* MgO (Fm3̄m), rhenium dopant on a magnesium site, charge +2, 3 unpaired electrons, no free-carrier scattering, 1e20 defects/cm³: r2SCAN + T-matrix and Boltzmann transport (remark: this method missed its lab check on dopants that give free carriers; the defect's scattering is probably a little low; leaves out scattering by the defect's spin or reorientation) phonon thermal conductivity kph at room temperature for a Casimir length of 20 nm 15.8 W/(m·K), phonon thermal conductivity kph at room temperature for a Casimir length of 100 nm 23.4 W/(m·K), phonon thermal conductivity kph at room temperature for a Casimir length of 1000 nm 29.5 W/(m·K)
* ordinary O atom close to the interface between Si₄O₅N₂ and the underlying Si(001), 0.2 Å into the Si from interface 1, total charge +1, reaction: H in a bond of the channel → H on the interface's O: HSE06 + transition-state theory with a kT/h prefactor (remark: one path at one site in one model; an end point may not be fully relaxed; more than one step, with one saddle converged; the reactants have a lower arrangement; not checked against measurements) log10 of the ZPE-corrected forward rate constant in s⁻¹ at 125 °C 3.2, log10 of the ZPE-corrected forward rate constant in s⁻¹ at 400 °C 7.4
* gas-phase dissociative electron attachment e⁻ + NbCl4(NHMe) → NbCl4⁻ + NHMe: CCSD(T)//ωB97X-D3(BJ) (remark: not checked against measurements; a large triples correction) thermodynamic threshold (T = 0 K) 0.20 eV
* Ti-substituted Pbca Hf₀.₇₅Zr₀.₂₅O₂ (antipolar orthorhombic), Ti/(all cations) = 6.25%, stress-free, one quasi-random Hf23Zr7Ti2O64 cell: HSE06 on r2SCAN+rVV10 geometries (remark: not checked against measurements) calculated band-gap energy (counting any defect levels) 4.67 eV
* the aqueous cleavage of the Si-H bond of Si(SiH3)F2-H (a cluster model of silicon) by F⁻ with NH4⁺, 3 further explicit waters, etchant at 1 mol/L, its parts already together, an alternative to the lowest path found, associative path: ωB97M-V/C-PCM//B3LYP-D4 (remark: this method missed its lab check; rough, as a constrained structure stands in for a saddle) largest free energy barrier at 25 °C measured from the reactants or any preceding minimum 88.0 kJ mol⁻¹
* monoclinic HfO2 (P21/c), La on Hf's site next to interstitial Li, charge 0, atom: Hf with 7 O at 2.00 to 2.40 Å and 1 Li at 2.50 Å, 2.5 Å from the defect: r²SCAN ground-state Bader charge of Hf 2.60 e, Δq_Bader(Hf) relative to the pristine bulk -0.05 e
* rutile SnO₂ (P4₂/mnm), manganese dopant on a tin site, charge 0, spin 3/2, about D2h symmetry, nucleus: O with 3 Sn at 2.06 to 2.08 Å, 4.62 Å from the atom with the most spin, mean of 2 alike: r2SCAN on HSE06 geometries (remark: in a test radical the isotropic part was over 25% off the all-electron value) ¹⁷O A_iso 0.33 MHz, anisotropic part b of the ¹⁷O hyperfine interaction (A∥ = a_iso + 2b) 0.23 MHz
* V_O + S near the interface of a-Al₂O₃ on a-InGaZnO₄, 0.6 Å into the amorphous Al2O3 from interface 1: TASK (remark: one site in one model; a metastable level in HSE06; the glass itself may hold the carrier; includes a wider rearrangement of the stack; the same calculation in HSE06 missed its lab check) Fermi level above the amorphous InGaZnO₄ VBM at which charge states +1 and 0 have equal formation energy 0.48 eV
* a-In–Ga–Zn–O with cation ratio In:Ga:Zn = 1:1:2, Zn atom (bonded to 4 O; 3.10 Å from the defect) at an O vacancy with one H 4.8 Å away (charge -1; as H on metal; the missing O was bonded to 1 In and 2 Zn; the metals nearest to the vacant site are In at 1.4 Å, Zn at 2.0 Å, Zn at 2.5 Å, Zn at 3.1 Å and Zn at 3.3 Å): LAK on r2SCAN geometries (remark: such values missed their lab check; a learned potential made the glass; metals trap two of the electrons, and in HSE06 such forms are almost never as stable as charge +1) C_Q(⁶⁷Zn) -20.9 MHz
* beta-Ga2O3 (C2/m), Re on Ga's site, charge +1, spin 3/2, on the Ga site with 6 O at a mean 2.00 Å, about Cs symmetry, nucleus: Re with 6 O at 2.00 to 2.06 Å, part of the defect and with the most spin: DD-PBE0 on HSE06 geometries (remark: transition-metal guests' couplings missed their lab check; the orbital term is left out, and may be large) anisotropic ¹⁸⁷Re hyperfine constant b (A∥ = a + 2b) 7.37 MHz
* diffusion of C along the Σ11 (113)[11̄0] symmetric tilt GB in fcc Ag: r²SCAN (remark: this method missed its lab check) [11̄0] diffusion activation energy, migration plus any defect formation 0.77 eV, [332̄] diffusion activation energy, migration plus any defect formation 0.95 eV, activation energy in the easiest direction minus the bulk value -0.08 eV, segregation-corrected activation energy difference, Qgb + E_seg − Q_bulk (easiest direction) -0.39 eV
* clean AlAs(110) surface, reaction H2Se(g) → SeH* + H* (dissociative adsorption; SeH goes to the Al atom and H to the As atom) at two bonded surface atoms (bare Al and bare As), 1.36 nm² cell: HSE06-D3(BJ)//r2SCAN+rVV10 (remark: its k-points omit Γ, so the gap may be too wide) calculated electronic gap of the thin slab model with its surface states prior to the reaction step 2.20 eV, highest occupied orbital energy E_HOMO of the unreacted slab (vacuum level at zero) -6.00 eV, E_LUMO of the slab vs. vacuum (before the step) -3.80 eV, calculated E_gap (thin slab, incl. surface states, TS) 2.26 eV, calculated thin-slab band gap including surface states with the products adsorbed 2.18 eV